Simulation summary

Q: What does rev-vdW-DF2 give for CH<sub>3</sub>CHC(O)CHCHCHCH(ads) on Ir(111)?
A: The closest C(ads)–Ir(surf) contact is 2.01 Å, the closest O(ads)–Ir(surf) contact is 2.09 Å, the max. C-C bond length (adsorbate) is 1.51 Å and the C–O bond length in the adsorbate is 1.31 Å.